bare Ru(0001), HfCl4 adsorbed on a full inhibitor layer of ethanol (bound by EtOH → C2H5O* + ½ H2; 5.7 per nm²), less one molecule per cell,, 1.57 nm² cell by transition-state theory on optB88-vdW//r2SCAN+rVV10 (remark: not checked against measurements; the inhibitors move aside, over an unknown barrier; with estimated vibrations) -> Arrhenius activation energy of molecular desorption (250 °C) 2.22 eV, log10 of the rate constant of molecular desorption in s⁻¹ (150 °C) -8.9, log10 of the rate constant of molecular desorption in s⁻¹ (250 °C) -3.8, log10 of the rate constant of molecular desorption in s⁻¹ (350 °C) -0.4